α-gallium mononitride, As-vacancy pair (As$_{\mathrm{N}}$–Va$_{\mathrm{N}}$), charge 0, spin 1/2, about Cs symmetry, nucleus: Ga with 4 N at 1.92 to 1.94 Å, 6.19 Å from the atom with the most spin / r²SCAN on HSE06 geometries (remark: the isotropic part lacks core polarization; in a test radical the isotropic part was over 25% off the all-electron value) / isotropic ⁶⁹Ga hyperfine coupling a 64.4 MHz / axial ⁶⁹Ga hyperfine coupling b (A∥ = a + 2b) 5.32 MHz